First-principles data

With r2SCAN, we obtain for SrAu8Bi3 (P3m1) an orbital-resolved DOS at EF for Sr 4d (eV⁻¹ per Sr atom) of 0.21, an orbital-resolved DOS at EF for Au 5d (eV⁻¹ per Au atom) of 0.045, an orbital-resolved DOS at EF for Bi 6s (eV⁻¹ per Bi atom) of 0.015 and an orbital-resolved DOS at EF for Bi 6p (eV⁻¹ per Bi atom) of 0.32.